DFT results

Compound, Case, Theory, Remark, Result
amorphous SiO₂ slab bearing 4.1 OH per square nanometer of surface, "loss peak (mostly the O-H stretch of hydrogen-bonded OH bonded to Hf and Si) in the infrared difference spectrum (after less before, reacting groups only, field normal to the surface, 20 cm-1 line width) of the step O-H* + O-HfCl3* → (O)2HfCl2* + HCl (earlier: HfCl4 binds at O-H and loses Cl as HCl), 1.5 nm² per periodic cell", r2SCAN+rVV10, "such values missed their lab check in r2SCAN+rVV10; one small patch, and a learned potential made the glass; the product may have lower forms", harmonic frequency ω 3461 1/cm
baddeleyite-type HfO₂, "silicon-on-hafnium substitution neighboring a scandium-on-hafnium substitution, charge -1, C1 symmetry, local vibrational mode: the highest of 2, mainly a stretch of O-Si", r²SCAN, "its lab check passed, but had no case like this", harmonic frequency ω 967 1/cm; harmonic wavenumber for ²⁸Si → ³⁰Si isotopic substitution at the Si atom of the defect 961 1/cm; harmonic vibrational frequency with ¹⁸O substituted for ¹⁶O at an O site 1.63 Å from the defect Si atom 927 1/cm
H/Si(001)-(2×1) (fully covered apart from the reacting sites), "band of the bend of H bonded to Ge and Si (mixed with the bend of GeH bonded to two Si; the lower in wavenumber of 2 such; one mode per cell) at the reacting site after the step Cl* + H* → HCl(g) (with both atoms from the first of two neighbouring top atoms that aren't dimerised (SiH-Cl and GeH-H); each site atom also has an outer H), 2.4 nm² per periodic cell", r2SCAN+rVV10, the product may have lower forms, harmonic frequency ω 601 1/cm; harmonic wavenumber ν̃ of the deuterated analogue (D instead of H) 429 1/cm